According to rev-vdW-DF2, the reaction Ni(dmap)2(g) + 2 SiH3N(CH3)2(g) → NiSi2(s) + CH3N(CH3)CH2C(CH3)O(g) + CH3CHCH2(g) + 3 CH3NCH2(g) + 4 H2(g) + H2O(g) (dmap: 1-dimethylamino-2-propoxide) (remark: this method missed its lab check, putting depositions too far uphill) has an electronic energy change of the reaction, ΔE of 3.08 eV, a reaction free energy at 200 °C with each gas at 1 bar of -2.81 eV, a reaction free energy at 300 °C with each gas at 1 bar of -3.88 eV and a reaction free energy at 400 °C with each gas at 1 bar of -4.95 eV.
According to r2SCAN+rVV10//rev-vdW-DF2, deposition of solid Rh from gaseous RhF6 and Al(CH3)3 by RhF6 + 3 Al(CH3)3 → Rh + 3 Al(CH3)F2 + 6 CH3, with all other species gaseous (remark: this method missed its lab check, putting depositions too far uphill) has an electronic energy change of the reaction, ΔE of -5.84 eV, a reaction free energy at 200 °C with each gas at 1 bar of -9.81 eV, a reaction free energy at 300 °C with each gas at 1 bar of -10.53 eV and a reaction free energy at 400 °C with each gas at 1 bar of -11.23 eV.
According to RPBE//rev-vdW-DF2, the reaction MoOCl4(g) + 3 CH3OH(g) → Mo(s) + 3 HCHO(g) + 4 HCl(g) + H2O(g) (remark: this method missed its lab check, putting depositions too far uphill) has an electronic energy change of the reaction, ΔE of 3.92 eV, a reaction free energy at 200 °C with each gas at 1 bar of 0.71 eV, a reaction free energy at 300 °C with each gas at 1 bar of 0.17 eV and a reaction free energy at 400 °C with each gas at 1 bar of -0.37 eV.
According to optB88-vdW//rev-vdW-DF2, the reaction Ir(MeCp)(chd)(g) + 12 (CH3)2NNH2(g) → Ir(s) + 12 CH3NCH2(g) + 12 HCN(g) + 39/2 H2(g) (chd: 1,3-cyclohexadiene) (remark: this method missed its lab check, putting depositions too far uphill) has an electronic energy change of the reaction, ΔE of 19.63 eV, a reaction free energy at 200 °C with each gas at 1 bar of -7.44 eV, a reaction free energy at 300 °C with each gas at 1 bar of -11.89 eV and a reaction free energy at 400 °C with each gas at 1 bar of -16.40 eV.
At the rev-vdW-DF2 level, the reaction Ru(CH2CHCH2)2(cod)(g) + 3 CH3CH(CH3)OH(g) → Ru(s) + 3 CH3C(CH3)O(g) + 14/3 CH3CHCH2(g) (cod: 1,5-cyclooctadiene) (remark: this method missed its lab check, putting depositions too far uphill) shows an electronic energy change of the reaction, ΔE of 0.82 eV, a reaction free energy at 200 °C with each gas at 1 bar of -3.51 eV, a reaction free energy at 300 °C with each gas at 1 bar of -4.32 eV and a reaction free energy at 400 °C with each gas at 1 bar of -5.13 eV.
At the r2SCAN+rVV10//rev-vdW-DF2 level, the reaction Ir(EtCp)(cod)(g) + AlI3(g) + 9/2 H2(g) → IrAl(s) + 15/2 C2H4(g) + 3/2 I2(g) (cod: 1,5-cyclooctadiene) (remark: this method missed its lab check, putting depositions too far uphill) shows an electronic energy change of the reaction, ΔE of 3.29 eV, a reaction free energy at 200 °C with each gas at 1 bar of 0.76 eV, a reaction free energy at 300 °C with each gas at 1 bar of 0.17 eV and a reaction free energy at 400 °C with each gas at 1 bar of -0.40 eV.
According to r2SCAN+rVV10//rev-vdW-DF2, the reaction WCl5(g) + 2 SiCl4(g) + 13/2 H2(g) → WSi2(s) + 13 HCl(g) (remark: this method missed its lab check, putting depositions too far uphill) has an electronic energy change of the reaction, ΔE of 6.05 eV, a reaction free energy at 200 °C with each gas at 1 bar of 3.51 eV, a reaction free energy at 300 °C with each gas at 1 bar of 2.97 eV and a reaction free energy at 400 °C with each gas at 1 bar of 2.45 eV.
According to optB88-vdW//rev-vdW-DF2, the reaction 0.7234 W(s) + O2(g) → 0.04255 W17O47(s) (remark: not checked against measurements) has an electronic energy change of the reaction, ΔE of -6.47 eV, a reaction free energy at 200 °C with each gas at 1 bar of -5.56 eV, a reaction free energy at 300 °C with each gas at 1 bar of -5.38 eV and a reaction free energy at 400 °C with each gas at 1 bar of -5.20 eV.